Calculated properties

r2SCAN+SOC run on B5P2AsSb2 in Imm2 finished: hole effective mass (harmonic mean over directions) = 0.234 m_e
PBEsol run on Ti2Rh2CoCuAl2 in P-4m2, point defect Ir_Co, 1-in-4 replacement finished: energy of substitution = -0.83 eV
r2SCAN+rVV10 run on PbSn3SeS3 in Cm finished: electron effective mass m* = 0.20 m_e
vdW-DF2 run on Hf2Pt2Se3Te5 in P1 finished: electronic DOS in a window of about ±0.4 eV centered on the Fermi energy = 0.216 states/eV per atom
r²SCAN run on Cu2FeSiSe4 in Fmm2, point defect Sb_Si, 1-in-4 replacement (remark: doubtful: the moment doesn't fit the electron count, so bands are partly filled on this k-mesh) finished: total spin magnetic moment of the cell = 0.603 Bohr magnetons, largest single-site spin moment (m_max) = 3.393 Bohr magnetons
PBEsol run on In2Te(001) in C2/m, thickness t = 18.5 Å finished: work function Φ = 4.26 eV
HSE06 run on Sr3CaRh2Ag2N2 in Fmmm finished: electronic DOS in a window of about ±0.4 eV centered on the Fermi energy = 0.339 states/eV per atom, modulus of rigidity (Hill average) = 36.11 GPa, E_Hill = 92.11 GPa, mixing enthalpy with respect to P4/mmm Ca2RhAgN and P4/mmm Sr2RhAgN = 10.75 meV per atom, νH = 0.275, polycrystalline longitudinal sound velocity = 4.493 km s⁻¹
r²SCAN run on LaNiO3 in Imma, point defect Zn_Ni, 1-in-8 replacement finished: a = 5.398 Å, b-axis lattice constant = 7.644 Å, c-axis lattice parameter = 5.494 Å, avg. dopant–NN distance (6 neighbors) = 2.019 Å, volumetric strain based on volume per atom = 0.626 %